Simulation summary

H/Si(001)-(2×1) with rebonded SB-type steps, reaction Si3H8(g) + H* → SiH3* + Si2H6(g) (exchange with a surface group; the molecule's Si atom gives one of its own H atoms to the leaving group, and takes the surface's) at a surface Si atom that is rebonded to a step, periodic surface cell, 4.73 nm² by ωB97M-V//r2SCAN+rVV10 (remark: not checked against measurements; a lower path may exist) -> surface reaction barrier from the adsorbed reactant, E_act 1.95 eV, relative energy of the transition state (zero = separated reactants) 1.33 eV, reverse barrier from the adsorbed products 2.01 eV, overall reaction barrier, maximum energy rise from any state to a subsequent state, including product desorption 1.95 eV
α-cristobalite SiO2(101) with 4.9 single silanols per nm², reaction O-Sn(NMe2)3* → O-Sn(NMe2)(NMeCH2)* + HNMe2 (hydrogen transfer between ligands; following O-H* + Sn(NMe2)4 → O-Sn(NMe2)3* + HNMe2; the grafted Sn is bonded to one O of the surface), 1.63 nm² cell by ωB97M-V//r2SCAN+rVV10 with a CCSD(T) cluster correction (remark: not checked against measurements; a lower path may exist) -> E_act 2.10 eV
amorphous HfO2 film surface with an areal OH density of 6.7/nm², reaction O-H* + Hf(NO3)4 → O-Hf(NO3)3* + HNO3, simulation cell cross-section 1.19 nm² by r2SCAN+rVV10 (remark: this method missed its lab check on barriers; a lower, reacted state exists; one patch of a glass that a learned potential made) -> E_TS − E_IS, with the adsorbed state as initial state (IS) 0.96 eV
beta-Si3N4 (0001) surface, 6.0 NH2/nm² + 6.0 NH/nm², reaction N-GaEt2* + NH3 → N-GaEt(NH2)* + C2H6 (co-reactant's ligand exchange; following N-H* + GaEt3 → N-GaEt2* + C2H6; the grafted Ga is bonded to one N and one NH2 of the surface), periodic surface cell, 1.50 nm² by RPBE//r2SCAN+rVV10 (remark: r2SCAN+rVV10 missed its lab check on barriers) -> surface reaction barrier from the adsorbed reactant, E_act 1.33 eV, relative energy of the transition state (zero = separated reactants) 1.23 eV, reverse barrier from an intermediate 2.45 eV